r²SCAN run on TiTc2O6 [P-31m] finished: mean atomic volume = 10.5 Å3/atom